Crystal & Space group & Functional & Remark & Result \\
\hline
CoGaPtTi & I$\bar{4}$m2 & PBEsol & - & elastic stiffness coefficient c$_{13}$ 166.8 GPa; elastic stiffness coefficient c$_{33}$ 322.1 GPa; elastic stiffness coefficient c$_{44}$ 83.29 GPa; Hill-averaged Poisson ratio 0.343 \\
Ta2WAl & P4/mmm & PBEsol & - & elastic stiffness coefficient c$_{13}$ 153.6 GPa; elastic stiffness coefficient c$_{33}$ 311.7 GPa; elastic stiffness coefficient c$_{44}$ 111.8 GPa; Hill-averaged Poisson ratio 0.308; isotropic aggregate V$_P$ 4.786 km/s; speed of sound (shear waves, polycrystal) 2.522 km/s \\
SiTaV & P$\bar{6}$2m & r²SCAN & - & elastic stiffness coefficient c$_{13}$ 145.9 GPa; elastic stiffness coefficient c$_{33}$ 304.1 GPa; elastic stiffness coefficient c$_{44}$ 153.8 GPa; maximum local spin moment 1.244 μ_B; Hill-averaged Poisson ratio 0.247; isotropic aggregate V$_P$ 6.186 km/s \\
GdPd$_2$Si$_3$ & P6/mmm & r²SCAN & - & elastic stiffness coefficient c$_{13}$ 89.12 GPa; elastic stiffness coefficient c$_{33}$ 268.0 GPa; elastic stiffness coefficient c$_{44}$ 30.99 GPa; maximum zone-centre phonon frequency ω$_{max}$ of the modelled cell 387.4 cm^-1; maximum local spin moment 7.085 μ_B; Hill-averaged Poisson ratio 0.374 \\
Co$_3$Fe & P$\bar{3}$m1 & PBEsol & - & elastic stiffness coefficient c$_{13}$ 130.7 GPa; elastic stiffness coefficient c$_{33}$ 479.7 GPa; elastic stiffness coefficient c$_{44}$ 120.3 GPa; maximum local spin moment 1.611 μ_B; Hill-averaged Poisson ratio 0.274; isotropic aggregate V$_P$ 6.751 km/s \\
NiPt$_8$ & I4/mmm & PBEsol & - & elastic stiffness coefficient c$_{13}$ 240.1 GPa; elastic stiffness coefficient c$_{33}$ 359.5 GPa; elastic stiffness coefficient c$_{44}$ 102.4 GPa; maximum local spin moment 0.811 μ_B; Hill-averaged Poisson ratio 0.365; isotropic aggregate V$_P$ 4.368 km/s \\
Co$_2$Fe$_6$NiPt & P4mm & PBEsol & - & elastic stiffness coefficient c$_{13}$ 190.1 GPa; elastic stiffness coefficient c$_{33}$ 258.6 GPa; elastic stiffness coefficient c$_{44}$ 135.2 GPa; maximum local spin moment 2.889 μ_B; Hill-averaged Poisson ratio 0.320 \\
CuInCl4 & I-4 & LDA & - & elastic stiffness coefficient c$_{13}$ 23.56 GPa; elastic stiffness coefficient c$_{33}$ 34.88 GPa; elastic stiffness coefficient c$_{44}$ 12.89 GPa; Hill-averaged Poisson ratio 0.350 \\
Fe6Co2N & I4/mmm & PBEsol & - & elastic stiffness coefficient c$_{13}$ 179.8 GPa; elastic stiffness coefficient c$_{33}$ 347.4 GPa; elastic stiffness coefficient c$_{44}$ 118.2 GPa; maximum local spin moment 2.297 μ_B; Hill-averaged Poisson ratio 0.298; isotropic aggregate V$_P$ 6.252 km/s \\
Sr4CaS5 & I4/mmm & PBEsol & - & elastic stiffness coefficient c$_{13}$ 19.28 GPa; elastic stiffness coefficient c$_{33}$ 125.4 GPa; elastic stiffness coefficient c$_{44}$ 27.21 GPa; Hill-averaged Poisson ratio 0.232; isotropic aggregate V$_P$ 5.363 km/s; speed of sound (shear waves, polycrystal) 3.168 km/s \\
CuNb$_2$Ti & P4mm & PBEsol & - & elastic stiffness coefficient c$_{13}$ 109.9 GPa; elastic stiffness coefficient c$_{33}$ 227.8 GPa; elastic stiffness coefficient c$_{44}$ 49.92 GPa; Hill-averaged Poisson ratio 0.353; isotropic aggregate V$_P$ 5.343 km/s; speed of sound (shear waves, polycrystal) 2.549 km/s \\
CrN$_5$Nb$_2$Ta$_2$ & I4mm & PBEsol & not the ground state & elastic stiffness coefficient c$_{13}$ 168.0 GPa; elastic stiffness coefficient c$_{33}$ 576.7 GPa; elastic stiffness coefficient c$_{44}$ 100.6 GPa; maximum local spin moment 2.327 μ_B; Hill-averaged Poisson ratio 0.299; isotropic aggregate V$_P$ 6.967 km/s \\
MgP$_2$Zn$_2$ & P$\bar{3}$m1 & PBEsol & - & elastic stiffness coefficient c$_{13}$ 36.97 GPa; elastic stiffness coefficient c$_{33}$ 143.1 GPa; elastic stiffness coefficient c$_{44}$ 31.19 GPa; Hill-averaged Poisson ratio 0.273; isotropic aggregate V$_P$ 5.681 km/s; speed of sound (shear waves, polycrystal) 3.173 km/s \\
ordered Ga$_{0.2}$Al$_{0.8}$P$_{0.4}$As$_{0.6}$ & I$\bar{4}$m2 & PBEsol & - & elastic stiffness coefficient c$_{13}$ 57.68 GPa; elastic stiffness coefficient c$_{33}$ 116.6 GPa; elastic stiffness coefficient c$_{44}$ 54.88 GPa; Hill-averaged Poisson ratio 0.266; theoretical Vickers hardness (H$_v$, empirical model) 6.478 GPa; isotropic aggregate V$_P$ 6.167 km/s \\
ScSbSe3 & R3m & rev-vdW-DF2 & - & elastic stiffness coefficient c$_{13}$ 17.81 GPa; elastic stiffness coefficient c$_{33}$ 51.48 GPa; elastic stiffness coefficient c$_{44}$ 18.94 GPa; Hill-averaged Poisson ratio 0.243 \\
La$_2$Rh & R$\bar{3}$m & PBEsol & doubtful: it relaxed to a cell whose proportions differ from the given one's by over 8% & elastic stiffness coefficient c$_{13}$ 23.45 GPa; elastic stiffness coefficient c$_{33}$ 21.08 GPa; elastic stiffness coefficient c$_{44}$ 22.42 GPa; Hill-averaged Poisson ratio 0.300; isotropic aggregate V$_P$ 2.519 km/s; speed of sound (shear waves, polycrystal) 1.347 km/s \\
In3Ga2AlN6 & R3 & PBEsol & - & elastic stiffness coefficient c$_{13}$ 94.69 GPa; elastic stiffness coefficient c$_{33}$ 316.1 GPa; elastic stiffness coefficient c$_{44}$ 60.56 GPa; Hill-averaged Poisson ratio 0.300; theoretical Vickers hardness (H$_v$, empirical model) 10.94 GPa \\
Ca$_4$NiO$_6$ & R$\bar{3}$c & PBEsol & - & elastic stiffness coefficient c$_{13}$ 70.00 GPa; elastic stiffness coefficient c$_{33}$ 255.1 GPa; elastic stiffness coefficient c$_{44}$ 68.16 GPa; Hill-averaged Poisson ratio 0.266 \\
K$_2$NaNbSe$_4$ & I$\bar{4}$2m & PBEsol & - & elastic stiffness coefficient c$_{13}$ 6.91 GPa; elastic stiffness coefficient c$_{33}$ 41.41 GPa; elastic stiffness coefficient c$_{44}$ 0.42 GPa; Hill-averaged Poisson ratio 0.397 \\
As$_2$BeK$_2$Rb$_2$ & R$\bar{3}$m & PBEsol & - & elastic stiffness coefficient c$_{13}$ 7.63 GPa; elastic stiffness coefficient c$_{33}$ 39.87 GPa; elastic stiffness coefficient c$_{44}$ 3.04 GPa; Hill-averaged Poisson ratio 0.327; isotropic aggregate V$_P$ 3.020 km/s; speed of sound (shear waves, polycrystal) 1.531 km/s \\
GaLaPd$_2$ & R$\bar{3}$m & PBEsol & - & elastic stiffness coefficient c$_{13}$ 68.42 GPa; elastic stiffness coefficient c$_{33}$ 115.3 GPa; elastic stiffness coefficient c$_{44}$ 24.91 GPa; Hill-averaged Poisson ratio 0.349; isotropic aggregate V$_P$ 3.960 km/s; speed of sound (shear waves, polycrystal) 1.905 km/s \\
Li₂KAsBr₆ & R-3 & PBEsol & - & elastic stiffness coefficient c$_{13}$ 5.95 GPa; elastic stiffness coefficient c$_{33}$ 18.19 GPa; elastic stiffness coefficient c$_{44}$ 4.74 GPa; Hill-averaged Poisson ratio 0.265; isotropic aggregate V$_P$ 2.664 km/s; speed of sound (shear waves, polycrystal) 1.507 km/s \\
ordered Cs$_{0.5}$Rb$_{0.5}$LaO$_2$ & P$\bar{6}$m2 & PBEsol & - & elastic stiffness coefficient c$_{13}$ 32.05 GPa; elastic stiffness coefficient c$_{33}$ 105.0 GPa; elastic stiffness coefficient c$_{44}$ 16.90 GPa; Hill-averaged Poisson ratio 0.307; isotropic aggregate V$_P$ 4.396 km/s; speed of sound (shear waves, polycrystal) 2.321 km/s \\
InMg$_2$O$_6$Sb & R3 & PBEsol & - & elastic stiffness coefficient c$_{13}$ 94.92 GPa; elastic stiffness coefficient c$_{33}$ 248.3 GPa; elastic stiffness coefficient c$_{44}$ 78.51 GPa; Hill-averaged Poisson ratio 0.281 \\
AuBa$_2$N & R3m & PBEsol & - & elastic stiffness coefficient c$_{13}$ 29.53 GPa; elastic stiffness coefficient c$_{33}$ 83.69 GPa; elastic stiffness coefficient c$_{44}$ 22.25 GPa; Hill-averaged Poisson ratio 0.327; isotropic aggregate V$_P$ 2.893 km/s; speed of sound (shear waves, polycrystal) 1.466 km/s \\
Co$_2$NiPd$_3$ & P3m1 & PBEsol & - & elastic stiffness coefficient c$_{13}$ 138.4 GPa; elastic stiffness coefficient c$_{33}$ 348.8 GPa; elastic stiffness coefficient c$_{44}$ 48.92 GPa; maximum local spin moment 1.855 μ_B; Hill-averaged Poisson ratio 0.344; isotropic aggregate V$_P$ 5.385 km/s \\
Ag2GaBS4 & I-4 & PBEsol & - & elastic stiffness coefficient c$_{13}$ 73.06 GPa; elastic stiffness coefficient c$_{33}$ 101.3 GPa; elastic stiffness coefficient c$_{44}$ 21.76 GPa; Hill-averaged Poisson ratio 0.376; isotropic aggregate V$_P$ 4.919 km/s; speed of sound (shear waves, polycrystal) 2.193 km/s \\
CGaMnMo & P$\bar{3}$m1 & PBEsol & - & elastic stiffness coefficient c$_{13}$ 164.4 GPa; elastic stiffness coefficient c$_{33}$ 316.1 GPa; elastic stiffness coefficient c$_{44}$ 123.2 GPa; maximum local spin moment 2.010 μ_B; Hill-averaged Poisson ratio 0.274; isotropic aggregate V$_P$ 6.322 km/s \\
CaCs$_2$I$_4$ & I4/mmm & PBEsol & - & elastic stiffness coefficient c$_{13}$ 6.11 GPa; elastic stiffness coefficient c$_{33}$ 25.01 GPa; elastic stiffness coefficient c$_{44}$ 2.53 GPa; Hill-averaged Poisson ratio 0.321; isotropic aggregate V$_P$ 2.223 km/s; speed of sound (shear waves, polycrystal) 1.141 km/s \\
Ge$_3$NiPt$_2$Ti$_3$ & P3m1 & PBEsol & - & elastic stiffness coefficient c$_{13}$ 106.8 GPa; elastic stiffness coefficient c$_{33}$ 283.1 GPa; elastic stiffness coefficient c$_{44}$ 65.42 GPa; Hill-averaged Poisson ratio 0.314; isotropic aggregate V$_P$ 5.304 km/s; speed of sound (shear waves, polycrystal) 2.762 km/s \\
Mn$_5$Ti$_4$W & P4/mmm & PBEsol & - & elastic stiffness coefficient c$_{13}$ 103.7 GPa; elastic stiffness coefficient c$_{33}$ 354.1 GPa; elastic stiffness coefficient c$_{44}$ 61.74 GPa; maximum local spin moment 0.832 μ_B; Hill-averaged Poisson ratio 0.308; isotropic aggregate V$_P$ 6.045 km/s \\
Fe6PtPdNi4 & P4mm & PBEsol & - & elastic stiffness coefficient c$_{13}$ 163.3 GPa; elastic stiffness coefficient c$_{33}$ 314.3 GPa; elastic stiffness coefficient c$_{44}$ 134.9 GPa; maximum local spin moment 2.752 μ_B; Hill-averaged Poisson ratio 0.290 \\